Task: estimate the HISS + one-dimensional multiphonon theory with HSE06 coupling result for the V_{Si}–C_{Si} complex in Si (net magnetization 0 μB (q = 0), 1 μB (q = -1)) (remark: the spin is unsure; may be a broken-symmetry spin state; from an extrapolated curve; other routes probably dominate; such values missed their lab check badly, and real capture can be far faster).
Answer: direct multiphonon capture cross-section at 300 K (hole capture at charge -1) 1e-20 cm²